Computed values

Task: estimate the HSE06 result for CrWPt6 (space group P-6m2).
Answer: volume 15.0 Å^3/atom

Task: estimate the r2SCAN result for cesium rubidium platinum antimonide (CsRb$_{3}$Pt$_{2}$Sb$_{4}$) (space group Amm2).
Answer: a-axis lattice constant 6.831 Å, b 7.458 Å, cell length c 14.56 Å, density 5.669 g/cm³ and ⟨d$_{NN}$⟩ 3.028 Å

Q: What does EV93 give for copper niobium vanadium oxide (Cu$_{2}$NbVO$_{6}$) (space group R3) (under uniaxial strain of -4.5% in the [0001] direction)?
A: The average electron effective mass is 2.51 m0.

Task: estimate the SevenNet-0 (machine-learned potential) result for MnGa (space group I-4m2) (remark: not the ground state).
Answer: volume 14.6 Å^3/atom

Q: What does r2SCAN give for intermetallic Rb$_{2}$CaMgBi$_{2}$ (space group P-4m2) (remark: doubtful)?
A: The directional harmonic mean hole mass ⟨1/m$_{h}$*⟩⁻¹ is 0.751 m0.

Task: estimate the PBEsol result for yttrium carbide (Y$_{2}$C$_{3}$) (space group I-43d) (P = 8 GPa).
Answer: D(E) averaged from about 0.4 eV below to about 0.4 eV above E$_{F}$ 0.353 states/eV per atom

Task: estimate the PBEsol result for titanium vanadium chromium nitride (TiV$_{2}$CrN$_{4}$) (space group P2/m).
Answer: volume 8.7 Å^3/atom

Task: estimate the SevenNet-l3i5 (machine-learned potential) result for Sc2Ti2BiSb (space group I4mm).
Answer: volume 21.7 Å^3/atom

Q: What does r2SCAN+D3(BJ) give for Al1 P1 Se2 Te2 (space group P1) (remark: doubtful)?
A: The directional harmonic mean hole mass ⟨1/m$_{h}$*⟩⁻¹ is 0.635 m0.

Q: What does PBEsol give for scandium tantalum iron germanide (ScTaFeGe$_{2}$) (space group C2/m)?
A: The D(E) averaged from about 0.2 eV below to about 0.2 eV above E$_{F}$ is 0.464 states/eV per atom, the VRH shear modulus G is 83.21 GPa, the Hill Young's modulus E$_{H}$ is 213.6 GPa, the Voigt-Reuss-Hill Poisson ratio ν$_{VRH}$ is 0.283, the longitudinal sound velocity v$_{l}$ (polycrystalline) is 5.468 km/s and the polycrystalline shear wave velocity is 3.006 km/s.

Task: estimate the HSE06 result for lithium niobium ruthenium silicide (LiNbRuSi) (space group F-43m).
Answer: average electron effective mass 0.32 m0

Task: estimate the r2SCAN result for Cs2HfBr5I (space group I4mm) (+2% biaxial strain in the (110) plane).
Answer: directional harmonic mean hole mass ⟨1/m$_{h}$*⟩⁻¹ 1.002 m0, E$_{strain}$ 1.304 meV per atom and average in-plane stress (σ$_{xx}$ + σ$_{yy}$)/2 (tensile > 0) 0.290 GPa

Task: estimate the SCAN+rVV10 result for intermetallic La$_{4}$Sn$_{3}$ (space group R-3) (remark: doubtful: it includes the strain energy of another functional's geometry).
Answer: formation energy from the elements -0.89 eV atom⁻¹

Q: What does PBEsol give for As1 Mg2 O6 Y1 (space group R3) (R3-ordered, unlike-pair fraction 46%)?
A: The energy per atom referenced to the R3-ordered phase with 100% unlike pairs is -19.35 meV per atom.

Q: What does revTPSS give for chromium cobalt nickel boride (Cr$_{4}$CoNiB$_{4}$) (space group Pmmm) ((100) in-plane biaxial strain of +2%)?
A: The D(E) averaged from about 0.2 eV below to about 0.2 eV above E$_{F}$ is 0.686 states/eV per atom.

Task: estimate the HSE06 result for B2 O6 Pt1 Sr1 (space group R-3).
Answer: calculated energy gap 4.08 eV

Q: What does TM give for Fe3Au5CoNi (space group Pm) (remark: doubtful: it includes the strain energy of another functional's geometry)?
A: The formation energy from the elements is 0.17 eV atom⁻¹.

Task: estimate the EAM (force field) result for Ta3Ni4 (space group I4/mmm) (-2% uniaxial strain along [100]).
Answer: volume 13.6 Å^3/atom

Q: What does r2SCAN give for W2AlInS8 (space group C2/m) (C2/m order with 0% unlike pairs)?
A: The volume is 20.1 Å^3/atom.

Task: estimate the MACE-MPA-0 (machine-learned potential) result for PtPd4Ag3Au (space group Imm2) (+3.38% shear strain between [001] and [100]).
Answer: E$_{strain}$ 3.834 meV per atom and shear stress 2.202 GPa

Task: estimate the PBEsol result for cesium scandium chloride (Cs$_{2}$ScCl$_{5}$) (space group P4/mmm).
Answer: bulk modulus B$_{0}$ 12 GPa

Q: What does rVV10 give for intermetallic Ti$_{3}$Mo (space group I4/mmm) (remark: doubtful: the average over energy may be far from the value at the Fermi level itself, and can even change the other way)?
A: The D(E) averaged from about 0.2 eV below to about 0.2 eV above E$_{F}$ is 1.494 states/eV per atom.

Task: estimate the LDA result for LaV2Si2C (space group P4/mmm).
Answer: D(E) averaged from about 0.2 eV below to about 0.2 eV above E$_{F}$ 0.623 states/eV per atom

Task: estimate the PBEsol result for W6IrRh (space group Pm-3).
Answer: formation energy from the elements 0.01 eV atom⁻¹

Task: estimate the SOGGA result for lithium titanium fluoride (Li$_{2}$TiF$_{6}$) (space group P4$_{2}$/mnm) (P = 6 GPa).
Answer: average ε$_{∞}$ 2.599, static refractive index n(0) averaged over directions 1.612 and linear birefringence (e-ray index minus o-ray index) 0.026

Task: estimate the HSE06 result for F1 Na2 S2 V1 (space group C2/m) (P = 8 GPa) (remark: doubtful: it relaxed to a cell whose proportions differ from the given one's by over 8%).
Answer: calculated energy gap 1.49 eV

Q: What does PBEsol give for lanthanum copper zirconium sulfide (La$_{3}$CuZrS$_{7}$) (space group P6$_{3}$) (ε$_{biax}$ = +2.4% in the (10-10) plane, all other strains zero)?
A: The calculated energy gap is 1.87 eV.

Q: What does LDA give for HfZrIr2Co2In2 (space group P-4m2) (-0.8% biaxial strain in the (001) plane)?
A: The D(E) averaged from about 0.2 eV below to about 0.2 eV above E$_{F}$ is 0.616 states/eV per atom, the spin polarization near the Fermi level is 3.46 %, the largest atomic spin magnetic moment is 0.701 μ_B, the magnetocrystalline anisotropy energy (positive for an easy axis) is -0.041 meV per atom, the uniaxial magnetocrystalline anisotropy constant K$_{u}$ (positive for easy axis) is -0.428 MJ/m³ and the μ$_{orb}$ of the most magnetic element is 0.020 μ_B.

Q: What does PBEsol+DMFT give for cobalt rhodium arsenide (CoRhAs$_{2}$) (space group P2$_{1}$/m)?
A: The maximum dynamically screened moment of a d shell in the paramagnetic state is 0.230 μ_B, the instantaneous d-shell moment (maximum over sites) is 1.385 μ_B and the quasiparticle mass enhancement factor m*/m$_{b}$ is 1.318.

Task: estimate the HSE12 result for Ag2 F3 Li1 Mo1 O3 (space group R3) (cell parameters taken from Na$_{2}$LiMoO$_{3}$F$_{3}$).
Answer: calculated energy gap 3.94 eV

Q: What does r2SCAN give for CsGeO6Cl (space group P312)?
A: The ⟨d$_{NN}$⟩ is 1.860 Å, the a-axis lattice constant is 4.747 Å and the cell length c is 6.808 Å.

Task: estimate the MACE-MPA-0 (machine-learned potential) result for intermetallic Ru$_{3}$Co$_{4}$Ni (space group Pm).
Answer: bulk modulus B$_{0}$ 228 GPa